Computed values

formula & symmetry & case & lab value & method & remark & surface energy [J/m2] \\
\hline
NbW$_2$Si$_6$ & C2/m, No. 12 & (001) face, film thickness 9.0 Å & - & PBE & - & 2.51 \\
zinc telluride & F$\bar{4}$3m, No. 216 & (110) face, film thickness 19.3 Å & surface energy 0.56 J/m² ((110) face, fracture energy, fracture experiments) & PET-MAD-S 1.6 (machine-learned potential) & - & 0.35 \\
VFe & Pm-3m & (110) surface, 4.0 Å film & - & r2SCAN+rVV10 & doubtful: it includes the strain energy of another functional's geometry & 2.71 \\
BaNi$_2$AsP & I4mm, No. 107 & (100) face, film thickness 7.9 Å & - & WC & doubtful: it includes the strain energy of another functional's geometry & 0.85 \\
Ga$_2$AlAs$_3$ & Imm2, No. 44 & (010) face, film thickness 6.1 Å & - & PBE & - & 0.60 \\
niobium diarsenide & C2/m, No. 12 & (100) face, film thickness 4.1 Å & - & PBE & - & 1.01 \\
bismuth phosphate & Cmcm, No. 63 & (001) face, film thickness 10.8 Å & - & PBEsol & - & 0.36 \\
FePdSi$_2$ & P2$_1$, No. 4 & (001) face, film thickness 14.0 Å & - & RPBE & doubtful: it includes the strain energy of another functional's geometry & 1.34 \\
orthorhombic tridymite (silica) & C222$_1$, No. 20 & (110) face, film thickness 4.4 Å & SiO2 (phase not stated): mean surface energy 0.287 J/m² (surface free energy in vacuo) & LDA & doubtful: it includes the strain energy of another functional's geometry & 0.65 \\
calcium nitride hydride & P$\bar{3}$m1, No. 164 & (10$\bar{1}$0) face, film thickness 6.0 Å & - & LDA & doubtful: it includes the strain energy of another functional's geometry & 0.59 \\
GeAlAsSe & P4/mmm, No. 123 & (110) face, film thickness 11.0 Å & - & PET-OMat-S (machine-learned potential) & - & 0.21 \\
ZnAl3C3 & R3m & (11-20) surface, 5.1 Å film & - & PET-OMAD-S (machine-learned potential) & - & 1.78 \\
Co$_5$Ni & P2/m, No. 10 & (001) face, film thickness 6.0 Å & - & LDA & doubtful: it includes the strain energy of another functional's geometry & 2.85 \\
Zr$_2$N & P4$_2$/mnm, No. 136 & (100) face, film thickness 5.4 Å & - & CHGNet 0.3.0 (machine-learned potential) & - & 1.24 \\
Al$_4$P$_3$As & Cm, No. 8 & (010) face, film thickness 5.9 Å & - & PET-MAD-S 1.6 (machine-learned potential) & - & 0.99 \\
Ga$_3$Al$_2$AsSb$_4$ & Cm, No. 8 & (010) face, film thickness 8.6 Å & - & PBEsol & - & 0.59 \\
InGaN2 & R-3m & (11-20) surface, 6.3 Å film & - & PET-MAD-S 1.6 (machine-learned potential) & - & 1.49 \\
Pb$_4$S$_3$Se & R$\bar{3}$m, No. 166 & (11$\bar{2}$0) face, film thickness 6.3 Å & - & PBE & doubtful: it includes the strain energy of another functional's geometry & 0.54 \\
rhodium & Fm$\bar{3}$m, No. 225 & (311) face, film thickness 4.6 Å & - & r2SCAN+rVV10 & doubtful: it includes the strain energy of another functional's geometry & 3.02 \\
rock-salt ScBi & Fm-3m & (110) surface, 10.5 Å film & - & PET-OMAD-S (machine-learned potential) & - & 1.01 \\
Cu$_3$Al & P2$_1$/m, No. 11 & (010) face, film thickness 5.4 Å & - & PBE+D3 & doubtful: it includes the strain energy of another functional's geometry & 2.13 \\
phase III potassium nitrate & - & (11$\bar{2}$0) face, film thickness 8.3 Å & - & r2SCAN & - & 0.22 \\
AgNiAl & I4mm, No. 107 & (110) face, film thickness 6.4 Å & - & optB88-vdW & doubtful: it includes the strain energy of another functional's geometry & 1.41 \\
D019 NbCo$_3$ & - & (0001) face, film thickness 6.2 Å & - & rSCAN & doubtful: it includes the strain energy of another functional's geometry & 2.93 \\